First-principles data

crystal	space group	method	result
ScWO4	Cmmm	r2SCAN+U	magnetic moment 0.00 μB/atom
orthorhombic Cs₂Cu₂ZrSe₄	C222, #21	r2SCAN+rVV10	crystal density 5.26 g/cm³; decomposition energy (negative if stable) 13 meV atom⁻¹; atomisation energy per atom 4.13 eV per atom
trigonal NeTl₂Ca₃O₄	P3̄m1, #164	r2SCAN+rVV10	ΔHf -2.18 eV per atom
orthorhombic Na₂HF	Pnma, #62	DFT (PBE)	cell volume per atom 16.1 A^3/atom